{"formula": "Ca₄Ga₃Ge", "sg": "Pmm2", "xc": "r2SCAN meta-GGA", "imaginary part of the interband dielectric function at 0.5 eV": 16, "imaginary part of the interband dielectric function at 0.75 eV": 11, "imaginary part of the interband dielectric function at 1 eV": 14, "imaginary part of the interband dielectric function at 1.25 eV": 17, "imaginary part of the interband dielectric function at 1.5 eV": 17, "imaginary part of the interband dielectric function at 2 eV": 18}
{"formula": "Sr(VO)₂(AsO₄)₂", "sg": "P2₁2₁2₁", "xc": "r²SCAN+U", "E_hull [meV atom⁻¹]": 0.0, "density ρ [g/cm3]": 4.23}
{"formula": "MgTiPtGa", "sg": "F-43m", "xc": "r2SCAN meta-GGA", "formation energy from the elements [eV atom⁻¹]": -0.65}
{"formula": "U₃Co₄Ge₇", "sg": "I4/mmm", "xc": "r2SCAN meta-GGA", "net magnetization [Bohr magnetons per atom]": 0.11}